r²SCAN predicts that Y$_3$RhPd$_2$In$_2$Sn [#38] has a number of 5p electrons per tin atom in filled states of 2.8 and an occupied Sn 5p band center relative to the Fermi level of -2.81 eV.
r2SCAN shifted to the HSE06 gap gives La$_3$ONS$_2$ [#12] an energy at which direct absorption first reaches 1 per micrometre of 3.22 eV, a calculated absorption threshold measured from the band-gap energy of 0.30 eV, an energy at which direct absorption first reaches 10 per micrometre of 3.76 eV, a coefficient of direct absorption for 589 nm light of 0.00 per μm and an ideal solar cell efficiency η (thickness L = 0.5 μm, direct absorption) of 2.7 %.